When the gas-phase protolysis Mo(N(CH3)2)4 + HCl → Mo(N(CH3)2)3Cl + HN(CH3)2 is calculated with transition-state theory with Eckart tunneling on r2SCAN-D4//ωB97X-D3(BJ) (remark: the same calculation in ωB97M-V missed its lab check on rates; overstated, as the saddle lies below the reactants), the log10 of the rate constant in cm³ molecule⁻¹ s⁻¹ (100 °C, high-pressure limit) is -11.2, the log10 of the rate constant in cm³ molecule⁻¹ s⁻¹ (200 °C, high-pressure limit) is -11.3, the log10 of the rate constant in cm³ molecule⁻¹ s⁻¹ (300 °C, high-pressure limit) is -11.3 and the log10 of the rate constant in cm³ molecule⁻¹ s⁻¹ (400 °C, high-pressure limit) is -11.4.
When the gas-phase protolysis ZrCl4 + CH3OH → Zr(CH3O)Cl3 + HCl is calculated with transition-state theory with Eckart tunneling on ωB97M-V//ωB97X-D3(BJ) (remark: this method missed its lab check on rates), the log10 of the rate constant in cm³ molecule⁻¹ s⁻¹ (100 °C, high-pressure limit) is -14.0, the log10 of the rate constant in cm³ molecule⁻¹ s⁻¹ (200 °C, high-pressure limit) is -14.0, the log10 of the rate constant in cm³ molecule⁻¹ s⁻¹ (300 °C, high-pressure limit) is -13.9 and the log10 of the rate constant in cm³ molecule⁻¹ s⁻¹ (400 °C, high-pressure limit) is -13.8.